Simulation summary

Task: estimate the r²SCAN result for magnesium metastannate (MgSnO3) [R-3] (R-3 ordered phase, 62% dissimilar pairs) (remark: doubtful: it includes the strain energy of another functional's geometry).
Answer: E_rel (reference: R-3 ordering, 25% unlike pairs) 113.3 meV per atom